Calculated properties

Calculations on AcCeNa2Se4 [P2/m] with r²SCAN+rVV10 yield a me* (DOS) of 14 mₑ, a Nc at 300 K of 1.3e+21 cm^-3, an E(next same-spin CB) − E(lowest CB) of 0.00 eV, a DOS effective mass m*_DOS (holes) of 28 mₑ, a valence-band effective DOS at 300 K of 3.6e+21 cm^-3 and an energy separation to the next valence band of the same spin of 1.42 eV.

Calculations on KGaH4 (potassium gallium hydride) [Pnma] with r2SCAN yield a me* (DOS) of 2.5 mₑ, a Nc at 300 K of 1e+20 cm^-3, an energy separation between the two lowest conduction bands of 0.00 eV, a mh* of 1.8 mₑ, a DOS effective mass m*_DOS (holes) of 4.3 mₑ and a valence-band effective DOS at 300 K of 2.2e+20 cm^-3.

With r²SCAN+rVV10, we obtain for HfGaRbBr6 [P-31c] a me* (DOS) of 19 mₑ, a Nc at 300 K of 2.1e+21 cm^-3, an energy separation between the two lowest conduction bands of 0.00 eV, a mh* of 11 mₑ, a DOS effective mass m*_DOS (holes) of 18 mₑ and a valence-band effective DOS at 300 K of 1.9e+21 cm^-3.

Calculations on Sn3Ba2O8 [C2/m] with r2SCAN yield a me* (DOS) of 0.39 mₑ, a Nc at 300 K of 6e+18 cm^-3, an energy separation between the two lowest conduction bands of 3.10 eV, a mh* of 2.7 mₑ, a DOS effective mass m*_DOS (holes) of 4.4 mₑ and a valence-band effective DOS at 300 K of 2.3e+20 cm^-3.